Simulation summary

Within r²SCAN, the interface between amorphous ScO1.09N0.27 and GaN (remark: a learned potential made the glass) is found to have an insulator density of 3.675 g/cm³ and an insulator's optical permittivity of 4.837.
Within r²SCAN, the interface between amorphous Al0.7Zn0.3O1.35 and 4H-SiC (remark: a learned potential made the glass) is found to have an insulator density of 3.555 g/cm³ and an insulator's optical permittivity of 2.878.
the interface between amorphous Sc0.9Y0.1O1.5 and 4H-SiC was studied in r²SCAN (remark: a learned potential made the glass), where its insulator density equals 3.892 g/cm³ and its insulator's optical permittivity equals 4.216.
Within r²SCAN, the interface between amorphous Sr0.6Ca0.4O and GaN (remark: a learned potential made the glass) is found to have an insulator density of 3.808 g/cm³ and an insulator's optical permittivity of 3.336.
Within r²SCAN, the interface between amorphous Sc0.6Al0.4O1.5 and AlGaAs2 (remark: a learned potential made the glass; this method failed its lab check) is found to have an insulator density of 3.443 g/cm³ and an insulator's optical permittivity of 3.622.
Within r²SCAN, the interface between amorphous AlN and 4H-SiC (remark: a learned potential made the glass) is found to have an insulator density of 2.978 g/cm³ and an insulator's optical permittivity of 4.407.
Within r²SCAN, amorphous Ti0.8Ga0.2O1.9 on 4H-SiC (remark: a learned potential made the glass) is found to have an insulator density of 3.468 g/cm³ and an insulator's optical permittivity of 4.238.
the interface between amorphous Ti0.9Ta0.1O1.76N0.2 and GaN was studied in r²SCAN (remark: a learned potential made the glass), where its insulator density equals 4.019 g/cm³ and its insulator's optical permittivity equals 5.151.